{"formula": "Pd at the coincidence interface of Mo(110) with β-Si3N4(0001)", "case": "one solute atom per 1.05 nm², matched at 15:2 surface cells, rotated by 19.5°, Si3N4 strained by 3.6% and 1.5%", "xc": "r²SCAN", "remark": "not checked against measurements; an idealized interface, with no sites tried inside the Si3N4; the fracture surfaces are metastable", "solute segregation energy to the free Mo fracture surface relative to a substitutional site in bulk Mo (negative if bound) [eV]": -1.36}
{"formula": "S at the Mo(110)/TaN(0001) coincidence interface with Ta-terminated WC-type TaN", "case": "1 solute per 1.05 nm², 15:14 surface unit cell match, twist angle 0.4°, TaN strain 1.4% and -0.7%", "xc": "r²SCAN", "remark": "not checked against measurements; an idealized interface, with no sites tried inside the TaN; the host has moments that may be an artifact", "solute segregation energy to the free Mo fracture surface relative to a substitutional site in bulk Mo (negative if bound) [eV]": -4.69}
{"formula": "Mg at the coincidence interface of Mo(110) with Ti(0001)", "case": "one solute atom per 1.05 nm², matched at 15:14 surface cells, rotated by 0.4°, Ti strained by 1.4% and -0.6%", "xc": "r²SCAN", "remark": "not checked against measurements; an idealized interface, with no sites tried inside the Ti; the partner has distorted; a lower, rearranged form isn't counted; the host has moments that may be an artifact", "surface segregation energy of the solute at the Ti fracture surface relative to a substitutional site in bulk Mo (negative = favorable) [eV]": -1.15}